First-principles data

Cl-terminated α-cristobalite SiO2(101) (4.9 Cl nm⁻²), etch step (*O)2SiCl2 + HCl(g) + H2O(g) → (*O)SiCl3 + *OH + H2O(g) (HCl breaking the Si-O back bond, with H2O as the proton's relay; once the site has reacted with 1 HCl), in-plane cell area of 1.63 nm²
functional: rev-vdW-DF2//r2SCAN+rVV10
remark: r2SCAN+rVV10 missed its lab check on barriers
Ea (from the adsorbed state): 1.46 eV
relative TS energy (separated reactants = 0): 0.87 eV
reverse barrier height measured from the adsorbed product state: 0.61 eV
overall energy barrier (largest increase from any state to a subsequent one, including desorption): 1.46 eV

fivefold-coordinated site on ScF3(100), ligand transfer F* + SiHCl(CH3)2 → Cl* + SiHF(CH3)2, which hands Cl to a top Sc atom (originally bonded to 5 F), cell area 1.62 nm²
functional: ωB97M-V//r2SCAN+rVV10
remark: r2SCAN+rVV10 missed its lab check on barriers; a lower path may exist
Ea from the adsorbed state: 0.64 eV
transition-state energy vs. reactants at infinite separation: -0.39 eV
Ea,rev (from the adsorbed products): 0.71 eV

hydroxylated α-Al2O3(0001), with 15.3 bridging OH per nm², reaction O-H* + Ga2Cl6 → O-Ga2Cl5* + HCl (first ligand exchange), 1.37 nm² cell
functional: rev-vdW-DF2//r2SCAN+rVV10
remark: r2SCAN+rVV10 missed its lab check on barriers; a barrierless path may exist; a higher saddle may lie on the way
Ea from the adsorbed state: 1.12 eV
saddle-point energy relative to the separated reactants: -1.05 eV

MgCl2(10-14) surface, ligand transfer Cl* + Hacnac → acnac* + HCl (acnac = 4-iminopent-2-en-2-olate), which hands acnac to a top Mg atom (originally bonded to 5 Cl), cell area 1.56 nm²
functional: r2SCAN+rVV10
remark: this method missed its lab check on barriers
Ea from the adsorbed state: 1.73 eV
transition-state energy vs. reactants at infinite separation: 0.18 eV
Ea,rev (from the adsorbed products): 0.12 eV

clean C(100)-(2×1) diamond with symmetric dimers, etch step CF4(g) → CF3 (on 1 C) + F (on 1 C) (CF4 breaking its C-F bond), in-plane cell area of 1.01 nm²
functional: r2SCAN+rVV10
remark: not checked against measurements; r2SCAN+rVV10's magnetism here may be an artefact
Ea (from the adsorbed state): 2.02 eV
relative TS energy (separated reactants = 0): 1.77 eV
activation energy of the reverse reaction: 4.06 eV
Ea,overall (largest value of later-state energy minus earlier-state energy): 2.02 eV

clean Y2O3(111) surface of the bixbyite phase, ligand transfer O* + Hacnac → O-H* + acnac* (acnac = 4-iminopent-2-en-2-olate), which hands acnac to a top Y atom (originally bonded to 5 O), cell area 1.94 nm²
functional: r2SCAN+rVV10
remark: not checked against measurements; the ligand ends on another atom
Ea from the adsorbed state: 0.06 eV
transition-state energy vs. reactants at infinite separation: -1.86 eV
Ea,rev: 0.62 eV
overall barrier height, max(Ej − Ei) for state j after state i: 0.06 eV

otherwise bare InAs(110), reaction SiH3* → SiH2* + H* (decomposition of an adsorbed fragment; the group's H moves to a surface In atom that is two bonds from its site, and its Si atom bonds to a surface As atom that is bonded to its site) at two bonded surface atoms (In-SiH3 and As-H), surface supercell of 1.57 nm²
functional: HSE06-D3(BJ)//r2SCAN+rVV10
remark: r2SCAN+rVV10 missed its lab check on barriers
reaction barrier: 1.59 eV
reverse reaction barrier: 0.70 eV

Si0.5Ge0.5(100)-(2×1), with one H on each dimer atom, etch step (*Ge)(*Si)(*SiH)GeH + H(g) → (*Ge)(*SiH)GeH2 + *Si• (H• breaking the Ge-Si back bond, from the Ge side), at a site with one Ge that starts bonded to H at 1.54, Si at 2.40, Si at 2.46 and Ge at 2.44 Å, whose 2.40 Å bond breaks, 1.22 nm² cell
functional: r2SCAN+rVV10
remark: this method missed its lab check on barriers; for an etchant aimed at that atom, though a free one may go elsewhere; no saddle was found; one random arrangement of the alloy; semilocal DFT tends to lower or remove radicals' barriers
E_act (measured from the beginning of the reaction pathway): 0.00 eV

(2×1) Si(100) with I on every dimer atom, one each, etch step (*Si)2(*SiI)SiI + I(g) → Si-I-Si, with the radical bridging the two atoms whose bond has parted (I• breaking the Si-Si back bond), cell area 1.18 nm²
functional: r2SCAN+rVV10
remark: this method missed its lab check on barriers; a higher saddle may lie on the way; a lower path may exist; includes the strain of a crowded layer; its electronic state is in doubt; semilocal DFT tends to lower or remove radicals' barriers; the saddle may be that of another motion
Ea from the adsorbed state: 1.54 eV
reverse barrier from an intermediate: 0.12 eV
overall barrier height, max(Ej − Ei) for state j after state i: 1.54 eV

clean GaSb(110), reaction Mg (adatom) + Ga (top layer) → Mg (top layer) + Ga (adatom) (an adatom's exchange into the top layer), 1.58 nm² cell
functional: rev-vdW-DF2//r2SCAN+rVV10
remark: not checked against measurements
activation energy (largest minimum-to-saddle rise): 0.68 eV
back-reaction barrier (largest minimum-to-saddle climb): 0.54 eV

otherwise clean GaN(10-10) with one Al placed in the nearest top site of like kind that is not bonded to the site, reaction NH3(g) + CH3* → NH2* + CH4(g) (exchange with a surface group; the molecule's H atom bonds to the surface group's C atom, and the rest of the molecule stays on the surface) at a surface Ga atom, neighbouring N site occupied by H, cell area 1.32 nm²
functional: ωB97M-V//r2SCAN+rVV10
remark: not checked against measurements
Ea from the adsorbed state: 1.72 eV
saddle-point energy relative to the separated reactants: -0.26 eV
activation energy of the reverse reaction starting from the adsorbed products: 0.38 eV

LaCl3(10-10), ligand transfer Cl* + Zn(C2H5)2 → C2H5* + ZnCl(C2H5), which hands C2H5 to a top La atom (originally bonded to 8 Cl), 1.96 nm² cell
functional: rev-vdW-DF2//r2SCAN+rVV10
remark: r2SCAN+rVV10 missed its lab check on barriers; a lower path may exist
Ea from the adsorbed state: 1.32 eV
transition-state energy vs. reactants at infinite separation: 0.59 eV
Ea,rev (from the adsorbed products): 0.43 eV
overall barrier including desorption (largest rise from any state to a later one): 1.73 eV